TaV5Cr2 (I4/mmm)
functional: RPA@r2SCAN
remark: doubtful: it includes the strain energy of another functional's geometry
energy of mixing from V3Cr and Ta3Cr in the P4/mmm structure: 10.64 meV/atom

Ta2VCr (P4/mmm)
functional: RPA@r2SCAN
remark: doubtful: it includes the strain energy of another functional's geometry
energy of mixing from V3Cr and Ta3Cr in the P4/mmm structure: 7.340 meV/atom